With PBEsol, we obtain for the (010) surface of Ni2CuAl3 (Cmmm) (12.3 Å film) a surface energy σ of 1.7 J m-2.
With PBEsol, we obtain for the (001) surface of BaSi (Cmcm) (6.1 Å film) a surface energy σ of 0.7 J m-2.
With r2SCAN, we obtain for the NiAs-type VP(112̄0) surface (11.0 Å film) (remark: doubtful: it includes the strain energy of another functional's geometry) a surface energy σ of 2.0 J m-2.
Calculations on the (010) surface of TiMoAl6 (C2/m) (5.7 Å film) with PET-OMat-S (machine-learned potential) yield a surface energy σ of 1.8 J m-2.
Calculations on the hexagonal TiW₂CN₂(112̄0) surface (P6̄m2) (7.2 Å film) with PBEsol yield a surface energy σ of 3.6 J m-2.
With r2SCAN, we obtain for the CsCl-type YIr(110) surface (9.6 Å film) a surface energy σ of 1.6 J m-2.
Calculations on the tetragonal MnAu₂(110) surface (I4/mmm) (9.4 Å film) with PBEsol yield a surface energy σ of 1.2 J m-2.
With PET-OMat-S (machine-learned potential), we obtain for the (110) surface of HfTiN2 (P4/mmm) (11.1 Å film) a surface energy σ of 1.1 J m-2.
Calculations on the tetragonal LaPt₂Si₂(100) surface (P4/nmm) (6.5 Å film) with PBE yield a surface energy σ of 1.2 J m-2.
With PET-OMat-S (machine-learned potential), we obtain for the (001) surface of tetragonal LaC2 (I4/mmm) (19.6 Å film) a surface energy σ of 0.9 J m-2.
With EAM (force field), we obtain for the monoclinic Fe₂Ni₃(100) surface (C2/m) (3.6 Å film) a surface energy σ of 1.8 J m-2.
Calculations on the orthorhombic ZrTiN(100) surface (Pmn2₁) (7.9 Å film) with PET-OMat-S (machine-learned potential) yield a surface energy σ of 2.1 J m-2.
With PBEsol, we obtain for the cubic Na₂CdSi(110) surface (F4̄3m) (4.9 Å film) (remark: doubtful: it includes the strain energy of another functional's geometry) a surface energy σ of 0.3 J m-2.
As measured, Pb (Fm-3m) has a mean surface energy of 0.56 J/m² (generally measured just below melting point). With LDA, we obtain for the hexagonal close-packed Pb(101̄0) surface (14.9 Å film) a surface energy σ of 0.5 J m-2.
With LDA, we obtain for the (11-20) surface of InGaZnO4 (R3m) (8.2 Å film) a surface energy σ of 1.3 J m-2.
Calculations on the hexagonal MgYAg(101̄0) surface (P6̄2m) (13.1 Å film) with PBEsol yield a surface energy σ of 1.3 J m-2.
With r2SCAN, we obtain for the (110) surface of VCoSi (F-43m) (5.7 Å film) a surface energy σ of 3.0 J m-2.
Calculations on the trigonal GaAl₂As₂P(112̄0) surface (P3m1) (4.0 Å film) with PBEsol+D3(BJ) (remark: doubtful: it includes the strain energy of another functional's geometry) yield a surface energy σ of 0.9 J m-2.
With PBE+D3(BJ), we obtain for the rhombohedral Sn₂CGe(112̄0) surface (R3m) (3.9 Å film) (remark: doubtful: it includes the strain energy of another functional's geometry) a surface energy σ of 0.7 J m-2.
With r2SCAN, we obtain for the (11-20) surface of PtSeTe (P3m1) (3.9 Å film) (remark: doubtful: it includes the strain energy of another functional's geometry) a surface energy σ of 0.6 J m-2.
With r2SCAN, we obtain for the (001) surface of Sc2GaN3 (I4/mmm) (19.7 Å film) (remark: doubtful: it includes the strain energy of another functional's geometry) a surface energy σ of 1.1 J m-2.
Experimentally, GaP (F-43m) has a surface energy of 2 J/m² (single crystal, (111) face, indentation bend fracture). With r2SCAN+D3(BJ), we obtain for the rhombohedral GaP(0001) surface (R3̄m) (12.6 Å film) (remark: doubtful: it includes the strain energy of another functional's geometry) a surface energy σ of 1.9 J m-2.
Calculations on the monoclinic TiPdSi₂(010) surface (P2₁/m) (5.3 Å film) with PBEsol yield a surface energy σ of 1.6 J m-2.
Calculations on the (100) surface of GaPO4 (I-4) (9.9 Å film) with PBE (remark: doubtful: it includes the strain energy of another functional's geometry) yield a surface energy σ of 0.9 J m-2.